DFT-HSE06 predicts that an O atom (bonded to 1 H at 1.01 Å, 1 Ga at 1.97 Å and 2 In at 2.17 to 2.42 Å; bonded to the added H; 4.1 Å into the amorphous InGaZnO4 from the interface) at Sn on Ga's site with added H (charge +2; 3.1 Å into the amorphous InGaZnO4 from the interface) in a stack of a-SiO2/a-InGaZnO4 stack (remark: one small model of the interface) has an IAO atomic charge of oxygen in the electronic ground state of -0.72 e. DFT-HSE06 predicts that an O atom (bonded to 2 Si at 1.61 to 1.63 Å with an angle of 142°; 5.7 Å into the amorphous SiO2 from the interface at the Si face (0001) of 4H-SiC) in a stack of SiO2 on the polar faces of 4H-SiC (model 3) (remark: one small model of the interface) has an IAO atomic charge of oxygen in the electronic ground state of -0.93 e. DFT-HSE06 predicts that an O atom (bonded to 2 Si at 1.65 to 1.66 Å with an angle of 145°; 1.7 Å from the defect's centre; 0.1 Å into the Si from the Si/SiO2 interface at the channel's upper face) at a Si dangling bond (backed by two Si and one O) (charge 0; spin moment 1 μB; 0.6 Å into the Si from the Si/SiO2 interface at the channel's upper face) in a stack of Hf0.5Zr0.5O2 on Si(001) with an interfacial SiO2 layer (remark: one small model of the interface) has an IAO atomic charge of oxygen in the electronic ground state of -0.89 e. DFT-HSE06 gives an O atom (bonded to 2 Zr at 2.04 to 2.25 Å and 2 Hf at 2.24 to 2.28 Å; 2.3 Å from the defect's centre; 2.4 Å into the orthorhombic Hf0.5Zr0.5O2 from the interface) at an O vacancy (charge 0; 3.0 Å into the orthorhombic Hf0.5Zr0.5O2 from the interface) in a stack of orthorhombic Hf0.5Zr0.5O2(100) on amorphous SiO2 (remark: one small model of the interface; the alloy is an ordered stand-in) an IAO atomic charge of oxygen in the electronic ground state of -0.79 e. DFT-HSE06 gives an O atom (bonded to 3 Hf at 2.03 to 2.06 Å; 4.8 Å into the amorphous HfO2 from the SiO2/HfO2 interface nearest the channel's lower face) in a stack of HfO2/nitrided SiO2/Si(001) (remark: one small model of the interface) an IAO atomic charge of oxygen in the electronic ground state of -0.73 e. DFT-HSE06 predicts that an O atom (bonded to 1 H at 0.98 Å and 2 Si at 1.74 Å; bonded to the added H; 5.2 Å into the amorphous SiO2 from the interface) at interstitial H (charge +1; 5.1 Å into the amorphous SiO2 from the interface) in a stack of SiO2 on Si(111) (remark: one small model of the interface) has an IAO atomic charge of oxygen in the electronic ground state of -0.76 e. DFT-HSE06 gives an O atom (bonded to 2 Al at 1.67 to 1.68 Å with an angle of 159°; 2.4 Å into the amorphous Al2O3 from the interface) in a stack of orthorhombic HfO2(100)/amorphous Al2O3 stack (remark: one small model of the interface) an IAO atomic charge of oxygen in the electronic ground state of -0.95 e. DFT-HSE06 predicts that an O atom (bonded to 1 Si at 1.61 Å and 2 Hf at 2.26 to 2.29 Å; 4.7 Å from the defect's centre; 0.2 Å into the monoclinic HfO2 from the interface) at an O vacancy with 2 La in place of 2 Hf beside it (charge 0; 0.9 Å into the monoclinic HfO2 from the interface) in a stack of m-phase HfO2(001) on an amorphous SiO2 layer (remark: one small model of the interface; includes a wider rearrangement of the stack) has an IAO atomic charge of oxygen in the electronic ground state of -0.89 e. DFT-HSE06 predicts that an O atom (bonded to 1 Ga at 1.80 Å and 2 Zn at 1.98 to 2.00 Å; 3.3 Å from the defect's centre; 1.2 Å into the amorphous InGaZnO4 from the interface) at an O vacancy with added N (charge +3; spin moment 2 μB; 2.7 Å into the amorphous InGaZnO4 from the interface) in a stack of a-Al2O3/a-InGaZnO4 stack (remark: one small model of the interface; includes a wider rearrangement of the stack; atoms move off their sites) has an IAO atomic charge of oxygen in the electronic ground state of -1.04 e. DFT-HSE06 predicts that an O atom (bonded to 2 Zr at 1.97 to 2.00 Å with an angle of 144°; 6.2 Å from the defect's centre; 5.1 Å into the amorphous ZrO2 from the interface) at an O vacancy (charge 0; 1.7 Å into the amorphous ZrO2 from the interface) in a stack of a-ZrO2/a-Al2O3 stack (remark: one small model of the interface) has an IAO atomic charge of oxygen in the electronic ground state of -0.76 e.